According to HSE06, Br6 Li1 Ru1 (space group R-3) (remark: not the ground state; without LO-TO splitting) has a highest optical phonon frequency at Γ of 232 cm-1. According to r2SCAN+D3(BJ)-ATM, Sc2Hf2O7 (space group C2/m) (remark: without LO-TO splitting) has a highest optical phonon frequency at Γ of 930 cm-1. At the PBEsol level, Li2AlCoO4 (space group P2/m) (remark: without LO-TO splitting) shows a highest optical phonon frequency at Γ of 651 cm-1. According to PET-OMAD-S+D3(BJ) (machine-learned potential), Al1 Bi1 In1 Sb1 (space group Pmm2) (remark: without LO-TO splitting) has a highest optical phonon frequency at Γ of 300 cm-1. At the PBEsol level, Cd2 S3 Se3 Zn4 (space group P3m1) (biaxially strained by +1% in the (10-10) plane) (remark: without LO-TO splitting) shows a highest optical phonon frequency at Γ of 315 cm-1. At the HSE06 level, Au1 Si1 Ti1 Zn1 (space group Pmmm) (remark: without LO-TO splitting) shows a highest optical phonon frequency at Γ of 329 cm-1. At the PBEsol level, Si2 Ti1 V2 Zr1 (space group I4mm) (remark: without LO-TO splitting) shows a highest optical phonon frequency at Γ of 400 cm-1. At the PBEsol level, Al4 Cu1 Nb1 Ti2 (space group Pmmm) (remark: without LO-TO splitting) shows a highest optical phonon frequency at Γ of 356 cm-1. At the PET-MAD-S 1.6+D3(BJ) (machine-learned potential) level, Ge1 Pb1 S6 Se2 Zr2 (space group Cm) (biaxially strained by +0.5% in the (100) plane) (remark: without LO-TO splitting) shows a highest optical phonon frequency at Γ of 526 cm-1. At the HISS level, CuPd2In (space group Fm-3m) (on the lattice of HfPd2In) (remark: without LO-TO splitting) shows a highest optical phonon frequency at Γ of 132 cm-1. According to r2SCAN, kesterite Ag2ZnSnTe4 (biaxially strained by +0.75% in the (001) plane) (remark: without LO-TO splitting) has a highest optical phonon frequency at Γ of 178 cm-1. According to PBEsol, Al2 Sr1 Te4 (space group I422) (biaxially strained by -2.25% in the (001) plane) (remark: without LO-TO splitting) has a highest optical phonon frequency at Γ of 342 cm-1.